{"compound": "Ca4Si9O19F6", "space_group": "P2", "method": "r2SCAN", "total magnetic moment per atom [μB per atom]": 0.00}
{"compound": "Bi3BaPo6", "space_group": "R-3m", "method": "r²SCAN+rVV10", "total magnetic moment per atom [μB per atom]": 0.00}
{"compound": "ZrGeO4", "space_group": "P2/c", "method": "r2SCAN", "total magnetic moment per atom [μB per atom]": 0.00}
{"compound": "anti-CdI2-type tungsten semicarbide", "method": "r2SCAN", "total magnetic moment per atom [μB per atom]": 0.00}
{"compound": "RhNiH2", "space_group": "P4/nmm", "method": "r2SCAN", "total magnetic moment per atom [μB per atom]": 0.14}
{"compound": "InRh3Tb2", "space_group": "R-3m", "method": "r2SCAN", "remark": "4f moments left out", "total magnetic moment per atom [μB per atom]": 0.00}
{"compound": "ErGa2", "space_group": "Imma", "method": "r2SCAN", "remark": "4f moments left out", "total magnetic moment per atom [μB per atom]": 0.00}
{"compound": "LiCu5BeBF16", "space_group": "P-1", "method": "r²SCAN+rVV10", "remark": "the magnetic order is undecided", "total magnetic moment per atom [μB per atom]": 0.04}
{"compound": "TlCa3N", "space_group": "Pm-3m", "method": "r2SCAN", "total magnetic moment per atom [μB per atom]": 0.00}
{"compound": "In2HgSe2", "space_group": "P-3m1", "method": "r²SCAN+rVV10", "total magnetic moment per atom [μB per atom]": 0.00}
{"compound": "Th3Sb2Te", "space_group": "I4/mmm", "method": "r²SCAN+rVV10", "total magnetic moment per atom [μB per atom]": 0.00}
{"compound": "bismuth telluride iodide (BiTeI)", "space_group": "P-3m1", "method": "r²SCAN+rVV10", "total magnetic moment per atom [μB per atom]": 0.00}
{"compound": "Bi2Ba8P3I", "space_group": "C2", "method": "r²SCANh", "total magnetic moment per atom [μB per atom]": 0.00}
{"compound": "LiAgCl2", "space_group": "P4/mmm", "method": "r²SCAN+rVV10", "total magnetic moment per atom [μB per atom]": 0.00}
{"compound": "PdTeSe", "space_group": "P3m1", "method": "r²SCAN+rVV10", "total magnetic moment per atom [μB per atom]": 0.00}
{"compound": "TaIrSi", "space_group": "Pnma", "method": "r2SCAN", "total magnetic moment per atom [μB per atom]": 0.00}